DFT results

[optB88-vdW//rev-vdW-DF2] reaction Ta(NH2)Cp(CO)* → TaCp(NH)(CO)* + H* on N-terminated ε-TaN(10-11) (remark: the same calculation in rev-vdW-DF2 missed its lab check): E_TS − E_IS, with the adsorbed reactant as initial state = 1.09 eV
[HSE] Pca2_1 HfO2:Zr (50% of cation sites) with the dopants placed in successive adjacent cation planes perpendicular to the polar phase's c axis, unstressed Hf16Zr16O64 supercell, single-domain, long axis labelled 1, positive 3 along the polarization relative to the fluorite parent phase (remark: not checked against measurements): piezoelectric coefficient d33 = -1.7 pm/V, piezoelectric coefficient d31 = -3.9 pm/V, piezoelectric coefficient d32 = -1.9 pm/V, piezoelectric coefficient d15 = -3.5 pm/V, piezoelectric coefficient d24 = 6.3 pm/V, substrate-clamped piezoelectric response d33,f along c = -3.31 pm/V
[r²SCAN-D4//ωB97X-D3(BJ)] dissociative electron attachment to gas-phase Ru(OH)2 producing Ru(OH)⁻ and OH (remark: not checked against measurements; a ground state's spin is unsure): thermodynamic threshold energy at 0 K = 3.03 eV
[scalar-relativistic ωB97M-V] an isolated pair of neutral Ta and Au atoms, lowest electronic state found, relative to the separate atoms (remark: not checked against measurements): pair interaction energy at an interatomic distance of 1 Å = 305.3 eV
[optB88-vdW//r²SCAN+rVV10] amorphous HfO2 surface with an OH density of 6.7 nm⁻², reaction AsH3 → AsH2* + H* (with the H going to the surface's O), surface cell area 1.19 nm² (remark: not checked against measurements; one patch of a glass that a learned potential made; other bonds change too): energy change of reaction from isolated reactants to adsorbed products = 0.23 eV
[ωB97M-V/SMD//B3LYP-D4] second activated complex formed as F⁻ breaks the Si–O bond of Si(OH)3-OSi(OSiH3)3 (a cluster mimicking SiO2) in aqueous solution, 3 further explicit waters, etchant at 1 mol/L, associative path; at this point: Si-O breaks: Wiberg index of the scissile Si–O bond to the leaving group = 0.23, IAO net charge q(Si) of the central atom = 1.94 e, net atomic charge of the leaving O from IAO population analysis = -1.03 e
[r²SCAN] interstitial H in non-crystalline Ga-Zn oxide of metal ratio Ga:Zn = 1:2, 28 sampled electron trap sites, E_F at the CBM (remark: a learned potential made the glass): proportion of sites with equilibrium charge state +1 = 100 %
[r²SCAN on r²SCAN+rVV10 geometries] clean RuAl(110), I atom (bonded to 2 Ru of the surface) of reacted HI (split into I (on Ru) and H (on Ru)), θ = 1.00 nm⁻² (remark: other products may be lower): I Bader charge (ground state) = -0.29 e, atoms-in-molecules (AIM) charge on I with the core vacancy present and its charge counted = 0.01 e, increase in the adsorbate's Bader electron population with the core hole (an overestimate of the charge transfer) = 0.71
[HSE06 on r²SCAN geometries] non-crystalline In2O3, In atom (bonded to 6 O; 3.26 Å from the defect) at interstitial H (charge -1; as H on metal; nearest metals In at 1.9 Å, In at 2.0 Å, In at 2.8 Å, In at 2.8 Å and In at 3.3 Å) (remark: such values missed their lab check, which had only other elements; a learned potential made the glass; usually not the lowest form at this charge): QCC C_Q for In-115 = 153 MHz
[ωB97M-V//ωB97X-D3(BJ)] gas-phase dissociative ionization e⁻ + B(OiPr) → B + OiPr⁺ (rearranged) + 2 e⁻ (remark: not checked against measurements): thermodynamic threshold energy at 0 K = 11.97 eV
[rev-vdW-DF2] TiCl4 adsorbed on the clean ZrN(100) surface, molecular adsorbate, areal density 0.73 nm⁻²: shortest bond length between an Ti atom of the adsorbate and an N atom of the surface = 2.02 Å
[GGA-PBEsol] Σ3 (771)/(113)[1-10] asymmetric tilt grain boundary in fcc Al (remark: the same calculation in r2SCAN missed its lab check): GBE (grain boundary energy) = 0.265 J m-2
[r²SCAN] amorphous InGaZnO4 of low density (4.75 g/cm³), O atom (bonded to 1 In, 1 Ga and 2 Zn; 3.48 Å from the defect) at an O vacancy (charge +2; the missing O was bonded to 2 Ga and 1 Zn; nearest metals Ga at 2.5 Å, Ga at 2.9 Å, Zn at 3.0 Å, Ga at 3.6 Å and In at 3.8 Å) (remark: not checked against measurements; a learned potential made the glass; without the cell's charged background, about 0.2 eV higher per unit of positive charge; with the core hole its sign may differ): initial-state chemical shift of the O 1s binding energy from its mean in the defect-free film = 0.63 eV, ΔE_B(O 1s, initial state) with respect to the same site in the defect-free cell = 0.15 eV
[PBEsol ΔSCF on r²SCAN+rVV10 geometries] bare Ru(0001), surface Ru atom (bonded to 9 Ru, and to N of the adsorbate; 0.1 Å above the adsorbate-free surface's top heavy atom; one of 4 alike) beside reacted Ta(NMe2)5 (split into C8H24N4Ta (on Ru) and C2H6N (on Ru)), coverage 0.99 per nm² (remark: its lab check passed, but had no case like this; other products may be lower): BE(Ru 3d5/2) relative to the Fermi edge with single-line experimental calibration = 279.85 eV, binding energy offset of the ruthenium 3d5/2 photoemission peak from the substrate's own peak = -0.15 eV
[binary-encounter-Bethe (BEB) theory on Hartree-Fock orbitals with an ωB97M-V threshold] gaseous MoBr2, name: molybdenum dibromide (remark: not checked against measurements; Hartree-Fock's electronic state may differ from DFT's): total electron-impact ionization cross section at the peak = 12.8 Å², peak position of the electron-impact ionization cross section = 64 eV
[RPBE//r²SCAN+rVV10] Cl-covered Si(100) at 13.5 Cl atoms/nm², starting from the clean p(2×2) buckled-dimer surface, removal of one surface atom as SiCl3(g), 1.18 nm² supercell (remark: not checked against measurements; a rebuilt layer, which a real surface needn't reach; an upper bound): E_removal (easiest site found, any ligands from the surface) = 1.25 eV
[r²SCAN+rVV10] a free-standing (110) film of 8 cation layers cut from tetragonal (P42/nmc) ZrO2, indexed on a 3.6 × 3.6 × 5.2 Å cell, with 2 × (O replaced by 2 F) on each face per 26 Å² cell (remark: not checked against measurements; it may have no barrier to the lower form; only metastable): surface stress σ_s parallel to the 5.08 Å side of the cell (+ tensile, − compressive) = -0.36 N/m, surface stress in the in-plane direction orthogonal to the 5.08 Å edge of the surface cell (positive values tensile) = -3.92 N/m, unsigned shear surface stress along the cell's 5.08 Å side = 0.01 N/m
[r²SCAN+rVV10] single Re atom on freestanding 1H-MoS2 monolayer with one S vacancy in the top S layer, activated state for permeation through the membrane: height above the mid-plane of the sheet = -0.23 Å, Bader charge of Re = 0.55 e, Hirshfeld magnetic moment of Re = 0.03 Bohr magnetons, M_tot = 1 Bohr magnetons, minimum Re–Mo distance = 2.28 Å, minimum Re–S distance = 2.30 Å
[TASK on r²SCAN geometries] Ge (Fd-3m) doped with 0.463 at.% substitutional Al (2.0×10²⁰ cm⁻³), periodic dopants in charge state q = 0, undoped lattice parameters from r2SCAN, w/o SOC, CB edge taken as E_c(L) (remark: not checked against measurements): valence band maximum relative to the Fermi level = 0.167 eV, energy difference between the conduction band edge and the Fermi level (E_c − E_F) = 0.947 eV
[B3LYP-D4/C-PCM with no outer waters] aqueous [SnCl4]²⁻, distorted seesaw, singlet: zero-point energy = 6.2 kJ/mol, ligancy of Sn = 4
[r²SCAN] hafnium metal (P6_3/mmc), I1 stacking fault on (0001), compressed by 3% perpendicular to the plane, with the work term for that constant stress included (remark: not checked against measurements): planar fault energy = 237 mJ/m²
[r²SCAN+rVV10] OH-terminated α-cristobalite SiO2(101), 4.9 single SiOH/nm², reaction O-SiH(NMe2)2* + H → O-Si(NMe2)2* + H2 (hydrogen abstraction by a radical; following O-H* + SiH(NMe2)3 → O-SiH(NMe2)2* + HNMe2; the grafted Si is bonded to one O of the surface), 1.63 nm² supercell: R(H-H) in the transition-state geometry, new bond = 1.22 Å, R(Si-H) in the transition-state geometry, bond broken = 1.58 Å, lower bound on ν‡ (imaginary mode, absolute value) = 583 1/cm
[ωB97M-V//ωB97X-D3(BJ)] gas-phase fragmentation of precursor ion [SiH2(C2H4)]⁺ to rearranged product ion [SiH(C2H4)]⁺ by neutral loss of H (remark: not checked against measurements): fragmentation energy at 0 K = 2.07 eV
[r²SCAN] copper dialuminide (I4/mcm), free-standing 0.99 nm thick (110) film, ordered fluorine adsorption at 4.9 atoms/nm² on the upper face of a slab of 9 atomic planes, each side ending in Al initially 1.35 Å from the Al plane beneath, conduction along [001] at 300 K, decomposed by atomic-sphere weights: proportion of the total ballistic conductance G_bal in the fluorine adlayer = 1.4 %, fraction of the ballistic conductance carried by layer 1 from the top (Al) = 6.9 %, fraction of the ballistic conductance carried by layer 2 from the top (Al) = 4.3 %, fraction of the ballistic conductance carried by layer 3 from the top (Cu) = 22.9 %, fraction of the ballistic conductance carried by layer 4 from the top (Al) = 5.5 %, fraction of the ballistic conductance carried by layer 5 from the top (Al) = 10.0 %
[r²SCAN+rVV10] uncovered (0001) face of cobalt, F atom (in F4S; bonded to S; F-S 1.62 Å) of reacted SF6 (split into F4S (on Co) and 2 × F (on Co)), θ = 1.19 nm⁻² (remark: other products may be lower): vertical offset Δz from the highest non-H atom of the pre-adsorption surface = 3.9 Å
[r²SCAN+rVV10//rev-vdW-DF2] the reaction IrI* → Ir* + I* on Si-terminated IrSi(011) (axes b < a < c) (remark: this method puts whole depositions too far uphill): ΔE_rxn (species adsorbed separately) = 0.61 eV
[RPBE//rev-vdW-DF2] Cu(cyclo[CH2CH2CHCHCH2CHCHCH]) adsorbed on Cu(111) (remark: the same calculation in rev-vdW-DF2 missed its lab check): formation energy E_f with respect to solid copper and gaseous CH4 and H2 = 10.63 eV
[PBE0-D3(BJ)/SMD//B3LYP-D4] the aqueous cleavage of the Si-O bond of Si-OH at a corner of the cage Si4O6, whose other corners bear H (a cluster model of SiO2) by HF, 3 further explicit waters, etchant at 1 mol/L, associative path (remark: this method missed its lab check): Int3 adduct free energy vs. free reactants (25 °C) = 23.7 kJ/mol, G(TS4) − G(separated reactants) for Si–O cleavage with H transfer at 25 °C = 36.6 kJ/mol
[r²SCAN-D4//ωB97X-D3(BJ)] gas-phase dissociative ionization e⁻ + AsCl2(NHMe) → AsCl(NHMe)⁺ + Cl + 2 e⁻ (remark: not checked against measurements): thermodynamic threshold energy at 0 K = 10.39 eV
[HSE] rock-salt magnesium monoxide, platinum substitutional on magnesium (Pt_{Mg}) (remark: spin-orbit coupling matters here, and is left out; less sure for a partly filled d or f shell; the host's gap may be too narrow): trap level E_t − E_v (-1/-2) = 5.53 eV, trap depth E_c − E_t (-1/-2) = 1.00 eV
[HSE06 on r²SCAN+rVV10 geometries] wurtzite Al0.67Sc0.33N with substitutional Mg (8.33% of cations) and substitutional O (8.33% of anions), fully relaxed, one Al28Sc16Mg4N44O4 SQS, lowest unconstrained polarization switching pathway found for 48 f.u.: calculated bandgap energy (at the transition state) = 3.30 eV
[HSE06 on r²SCAN+rVV10 geometries] antipolar orthorhombic Pbca Hf0.5Zr0.5O2 with a carbon cation fraction of 6.25%, relaxed lattice parameters and positions (zero stress), one Hf15Zr15C2O64 SQS, no configurational averaging (remark: not checked against measurements): E_HOMO − E_HOMO(polar Pca2_1 phase), anion-aligned = -0.09 eV, ΔE_C relative to the polar Pca21 phase (aligned at the anions) = -0.18 eV